First-principles data

crystal; space group; method; remark; Ba2UNiO6–Sr2UNiO6 mixing energy (Fm-3m endmembers as reference) [meV per atom]
BaSrUNiO6; F-43m; TM; doubtful: the cell and its end members may not have kept one structure; 4.066